First-principles data

Calculations on Sn(NMe2)4 adsorbed on fluorinated bixbyite Y2O3(111), with 3.1 bridging F per nm² (coverage 0.52 per nm², intact) with r2SCAN+rVV10 yield a shortest bond from adsorbate N to surface Y of 2.58 Å, a shortest bond from adsorbate Sn to surface O of 2.17 Å, a largest change in Sn-N bond length on adsorption of 0.121 Å, a largest change in C-N bond length on adsorption of 0.022 Å and a largest change in C-H bond length on adsorption of -0.017 Å.